With PBEsol, we obtain for Ge6S2Te3Se [No. 8] an elastic Debye temperature of 264.4 K. Calculations on the cesium nickel bromide Cs2NiBr5 [No. 107] with r2SCAN yield an elastic Debye temperature of 115.8 K. With r2SCAN, we obtain for ScCo2Pb [Fm-3m] an elastic Debye temperature of 344.2 K. Calculations on Ta2PdAuAl2 intermetallic [No. 12] with HSE03 yield an elastic Debye temperature of 378.6 K. With PBEsol, we obtain for the scandium indium aluminum nitride Sc2InAlN4 [No. 12] an elastic Debye temperature of 721.9 K. With r2SCAN, we obtain for CsScTe2 [Ama2] an elastic Debye temperature of 81.74 K. With PBEsol, we obtain for ZrHfGe2O8 [No. 119] an elastic Debye temperature of 540.2 K. With r2SCAN, we obtain for SrCaLi2Sn2 [P-3m1] an elastic Debye temperature of 271.9 K. Calculations on Zr2CSi [Pmc21] with PBEsol yield an elastic Debye temperature of 515.0 K. Calculations on Mg4Te5O3 [No. 146] with PBEsol yield an elastic Debye temperature of 217.3 K. With r2SCAN, we obtain for SrCaMgAsBi [No. 36] an elastic Debye temperature of 240.7 K. Calculations on HfTiMoCu intermetallic [No. 216] with PBEsol yield an elastic Debye temperature of 329.0 K.